Computed values

compound & symmetry & case & functional & remark & result \\
\hline
TcF2Cl2 & Cmmm & neutral Cl vacancy, 30-atom cell, from the pure elements & HSE06 hybrid DFT & doubtful: it includes the strain energy of another functional's geometry & energy of formation 1.97 eV \\
Ni2PdCo & R3m & - & EAM (force field) & - & Hill shear modulus 53.22 GPa; Young's modulus (Voigt–Reuss–Hill average) 142.8 GPa; stiffness matrix element C11 244.2 GPa; stiffness matrix element C12 131.5 GPa; stiffness matrix element C13 93.68 GPa; stiffness matrix element C33 234.8 GPa \\
ZnIrY & Cmcm & (100)-oriented surface, 4.1 Å film & HSE06 hybrid DFT & doubtful & WF 3.20 eV \\
La2CoMnO6 & R-3 & (11-20) surface, 5.5 Å film & HSE06 hybrid DFT & - & net magnetic moment μ 0.60 μB/atom \\
SnCdAg2Se4 & Fmm2 & - & PET-OMat-S (machine-learned potential) & - & V/N 28.9 Å^3/atom \\
Mg15Mn & P-6m2 & neutral Mg vacancy (site 2 of 5), 48-atom cell, Mg-rich & r2SCAN meta-GGA & doubtful: it includes the strain energy of another functional's geometry & energy of formation 0.84 eV \\
HfTi2C & Cmmm & (100) surface, 9.2 Å film & mBEEF & doubtful: it includes the strain energy of another functional's geometry & surface energy γ 1.84 J/m² \\
AgPdSr2 & P21/m & (010)-oriented surface, 4.6 Å film & PET-OMat-S (machine-learned potential) & - & surface energy γ 0.53 J/m² \\
Ag2Ba4O & P21/m & - & HSE06 hybrid DFT & doubtful: it includes the strain energy of another functional's geometry & enthalpy of formation -0.87 eV per atom \\
chromium metal & Pm-3n & substitutional Mg dopant (14-fold site), 1 in 32 & HSE06 hybrid DFT & - & electronic density of states near the Fermi level (within about 0.4 eV) 0.475 states/eV per atom \\
Zr2S3 & C2/m & (010)-oriented surface, 16.1 Å film & DFT (PBEsol) & - & surface energy γ 0.78 J/m² \\
Rb3BiF6 & R3 & - & r2SCAN+rVV10 & - & calculated largest spacing between adjacent energy levels near the Fermi level 5.299 eV; calculated gap between the highest occupied and lowest unoccupied levels 5.299 eV \\
InCoIrSc & F-43m & - & r2SCAN meta-GGA & - & enthalpy of formation -0.47 eV per atom \\
VTe2 & P-3m1 & - & rVV10 & - & electronic density of states near the Fermi level (within about 0.4 eV) 0.876 states/eV per atom; spin polarization near the Fermi level 62.60 %; maximum site-projected spin moment 1.358 μB \\
In4BiCuSe8 & R3m & neutral In vacancy (4-fold site), 28-atom cell, from the pure elements & r2SCAN+D3(BJ)-ATM & - & energy of formation 2.96 eV \\
Pb2HgSr4 & R-3m & Ge atom occupying a Pb lattice site, 1 in 8 & HSE06 hybrid DFT & doubtful: it includes the strain energy of another functional's geometry & substitutional energy 0.29 eV \\